Q: What does HSE06 ΔSCF on r²SCAN+rVV10 geometries give for a C atom (in C2H6ClSi; bonded to 3 H and Si; one of 2 alike) of the adsorbed product of the step N-H* + SiMe3Cl → N-SiMe2Cl* + CH4 on (0001) surface of β-Si3N4 with NH2 and NH coverages of 6.0 and 6.0 nm⁻² (adsorbed at a surface density of 0.67 × 10¹⁴ per cm²) (remark: its lab check passed, but had no case like this; the product may have lower forms)?
A: The C 1s core ionization energy (relative to the vacuum level of the surface with no adsorbate, calibrated using one experimental peak) is 288.54 eV.

Task: estimate the CCSD(T)//ωB97X-D3(BJ) result for dissociative ionization of gaseous ReO3(OH) by electron impact to give ReO3 + OH⁺ + 2 e⁻ (remark: not checked against measurements; some of this molecule's thresholds have a large triples correction).
Answer: reaction threshold energy from thermochemistry at 0 K 17.47 eV

Task: estimate the r²SCAN-D4//rev-vdW-DF2 result for solid Co(acac)(tfac)2 (molecular crystal structure, sp. gr. P212121, primitive cell containing 4 f.u.) (remark: the same calculation in rev-vdW-DF2 missed its lab check on differences between like compounds).
Answer: magnitude of the static lattice energy (vibrations neglected) 126.3 kJ/mol, ΔH_subl at 298 K (est., static energy less 2RT) 121.3 kJ/mol and ΔE_disp (D4 part of the static sublimation energy) 70.9 kJ/mol

Q: What does r2SCAN give for an In atom (bonded to 6 O at 2.09 to 2.52 Å) in amorphous oxide of In and Zn in the atomic ratio 1:1 (sample 2, generated by quenching, no defect introduced) (remark: such values missed their lab check, which had only other elements; a learned potential made the glass)?
A: The quadrupole coupling constant C_Q of ¹¹⁵In is -224 MHz and the EFG tensor asymmetry is 0.20.

Task: estimate the r2SCAN result for the vacancy-manganese pair (V_Ga–Mn_Ga) in wurtzite gallium mononitride (total magnetic moment 2 μB for q = -1 and 3 μB for q = -2) (remark: the spin is unsure; may be a broken-symmetry spin state; this method missed its lab check).
Answer: ε(2-/-) − E_v 1.56 eV and E_c − ε(2-/-) 0.80 eV

Q: What does rev-vdW-DF2 give for Hf(NH3)CpCl2 adsorbed on Hf/N-terminated HfN(100) (remark: the program warned about an electronic state; some starts fell apart, so it may be short-lived)?
A: The shortest interfacial Hf–N bond, adsorbate Hf to surface N is 2.29 angstrom, the minimum Hf-Hf bond length between adsorbate and surface is 3.17 angstrom, the shortest interfacial C–Hf bond, adsorbate C to surface Hf is 2.74 angstrom, the shortest interfacial Cl–Hf bond, adsorbate Cl to surface Hf is 2.53 angstrom, the longest intra-adsorbate Hf-C bond length is 2.55 angstrom and the d_max(C-C) within the adsorbate is 1.45 angstrom.

Q: What does LAK on r²SCAN geometries give for In2O3 (Ia-3) with Ge on 6.25% of the In sites (1.9×10²¹ cm⁻³) (periodic array of neutral dopants, site beside 6 O, at the undoped r2SCAN lattice, site symmetry -3, no spin-orbit coupling) (remark: not checked against measurements; another form is close in energy, and other methods may prefer it)?
A: The shift of the valence band maximum on doping, referenced to the host atomic cores is -0.038 eV, the unfolded spectral weight of the valence band maximum is 89 %, the Ge-projected weight of the valence-band edge is 0.2 %, the CBM shift upon doping, with host-core alignment is -0.184 eV, the spectral weight P_Km(k) of the conduction band edge state is 96 % and the percentage contribution of germanium to the conduction band minimum (CBM) is 4.0 %.

Task: estimate the r²SCAN+rVV10 on rescaled rev-vdW-DF2 geometries result for Sb substituting for one Ni atom at a depth of 2.1 Å in Al/Ni-terminated NiAl(110) (remark: the same calculation in rev-vdW-DF2 missed its lab check on pure metals; metastable, as a structure with a displaced host atom lies over 1 eV lower).
Answer: Sb-for-Ni substitutional energy with μ(Sb) = E(SbH3, gas) − (3/2)E(H2, gas) and μ(Ni) = E(FM bulk Ni) per atom 2.05 eV and seg. energy (ref. like site at depth 4.2 Å, negative favors this site) -0.97 eV

Task: estimate the scalar-relativistic ωB97M-V result for an isolated neutral Mn–Zr atom pair (zero of energy at infinitely separated atoms, lowest electronic state obtained) (remark: not checked against measurements).
Answer: V(r = 0.25 Å) 10241.6 eV, V(r = 0.3 Å) 6782.8 eV, V(r = 0.35 Å) 4505.0 eV, V(r = 0.4 Å) 3122.9 eV, V(r = 0.45 Å) 2243.0 eV and V(r = 0.5 Å) 1641.9 eV

Task: estimate the HSE06 on r²SCAN geometries result for an O atom (bonded to 1 In, 1 Ga and 1 Zn; 3.37 Å from the defect) at interstitial H (charge +1; as a hydroxyl; nearest metals Zn at 2.4 Å, Ga at 2.5 Å, Ga at 2.5 Å, In at 2.6 Å and In at 3.0 Å) in low-density amorphous InGaZnO4 (5.53 g/cm³) (remark: such values missed their lab check; a learned potential made the glass).
Answer: C_Q(¹⁷O) 6.26 MHz

Task: estimate the LAK + Landauer transport result for C at the (10-12)[1-210] symmetric tilt grain boundary in hcp Ru (interstitial, 2.92 solute atoms per nm²) (remark: the same calculation in r2SCAN missed its lab check on pure metals' clean boundaries; may not be converged).
Answer: excess specific resistance relative to the clean boundary -0.002 fΩ m², resistance-area product 0.549 fΩ m², average reflection probability R 48.9 % and Landauer conductance per unit cross-sectional area 0.8914 ×10¹⁵ S/m²

Task: estimate the r2SCAN result for Ni migration along the Σ9 (221)[1-10] symmetrical tilt grain boundary in fcc Cu (remark: this method missed its lab check).
Answer: E(substitutional Ni) − E(most stable Ni state there) 0.00 eV, energy of substitutional Ni paired with an Cu-site vacancy, relative to the lowest-energy Ni state there 0.69 eV and ΔE_int for Ni (interstitial or interstitialcy, relative to the most stable Ni state there) 0.96 eV